Computed values

bare W(110), (dimethylamino)dimethyl(octyl)silane adsorbed, 1.48 nm² cell | optB88-vdW//r2SCAN+rVV10 (remark: not checked against measurements; crowded by its periodic images) | molecular ΔE_ads (negative for binding) -2.06 eV
amorphous Al2O3 with 7.2×10¹⁴ OH/cm², WF6 adsorbed, 1.11 nm² surface unit cell | ωB97M-V//r2SCAN+rVV10 (remark: not checked against measurements; includes a surface proton's move; one patch of a glass that a learned potential made; the slab has a lower form) | molecular ΔE_ads (negative for binding) -2.02 eV
amorphous Si3N4 surface with 4.3 NH2 nm⁻² and 4.3 NH nm⁻², (cyclopentadienyl)tris(dimethylamido)hafnium adsorbed on a full inhibitor layer of pivalic acid (bound by tBuCOOH + NH2* → C5H9O2* + NH3; 3.4 per nm²), 1.16 nm² surface unit cell | ωB97M-V//r2SCAN+rVV10 (remark: not checked against measurements; one patch of a glass that a learned potential made; the slab has a lower form) | molecular ΔE_ads (negative for binding) -0.88 eV
clean (0001) facet of Ru, tricarbonyl(trimethylenemethane)ruthenium adsorbed on a full inhibitor layer of acetylacetone (enol) (bound by Hacac → C5H7O2* + ½ H2; 2.5 per nm²), 1.57 nm² surface unit cell | rev-vdW-DF2//r2SCAN+rVV10 (remark: not checked against measurements) | molecular ΔE_ads (negative for binding) -0.47 eV
methylated amorphous SiO2 (a model of SiOCH), with 2.8 Si-CH3 and 1.4 OH per nm², acetylacetone (enol) adsorbed, 1.45 nm² cell | rev-vdW-DF2//r2SCAN+rVV10 (remark: not checked against measurements; one patch of a glass that a learned potential made; the slab may have a lower form) | molecular ΔE_ads (negative for binding) -0.79 eV
clean (111) facet of Cu, Si2Cl6 adsorbed on a full inhibitor layer of butanethiol (bound by BuSH → C4H9S* + ½ H2; 6.1 per nm²), less one molecule per cell,, 1.48 nm² surface unit cell | optB88-vdW//r2SCAN+rVV10 (remark: not checked against measurements) | molecular ΔE_ads (negative for binding) -0.81 eV
clean (110) facet of Mo, MoCl5 adsorbed on a full inhibitor layer of 1,2,4-triazole (bound by triazole → C2H3N3*; 2.6 per nm²), less one molecule per cell,, 1.54 nm² surface unit cell | r2SCAN+rVV10 (remark: not checked against measurements) | molecular ΔE_ads (negative for binding) -7.21 eV
amorphous HfO2 with 6.7 OH per nm², H2O adsorbed on a full inhibitor layer of ethanol (bound by EtOH + OH* → C2H5O* + H2O; 5.9 per nm²), 1.19 nm² cell | HSE06-D3(BJ)//r2SCAN+rVV10 (remark: r2SCAN+rVV10 missed its lab check on layers' densities and losses; one patch of a glass that a learned potential made; the reference surface relaxed to a lower form) | molecular ΔE_ads (negative for binding) -0.98 eV